According to DD-r2SCAN, C_O in α-quartz SiO2 (P3_221, #154) (in its lowest form at each charge) (remark: the supercell may bias an open shell's anisotropy; not checked against measurements) has an algebraically smallest eigenvalue of Pij, the elastic dipole tensor, in the -1 charge state with EF at the valence-band edge (positive if the crystal expands) of -1.0 eV, an intermediate principal value of the elastic dipole tensor (positive = expansive) for charge state -1, Fermi level at the VBM of 1.4 eV and a maximum eigenvalue of the elastic dipole tensor Pij for q = -1 and EF = E_VBM (positive = expansive) of 6.3 eV.
At the scalar-relativistic r2SCAN level, an isolated pair of neutral Ni and Te atoms (lowest electronic state found, spin-unrestricted) shows a number of excess majority-spin electrons at a distance of 0.8 Å of 0.00, a number of excess majority-spin electrons at a distance of 0.9 Å of 0.00, a number of excess majority-spin electrons at a distance of 1 Å of 0.00, a number of excess majority-spin electrons at a distance of 1.1 Å of 0.00, a number of excess majority-spin electrons at a distance of 1.2 Å of 2 and a number of excess majority-spin electrons at a distance of 1.3 Å of 2.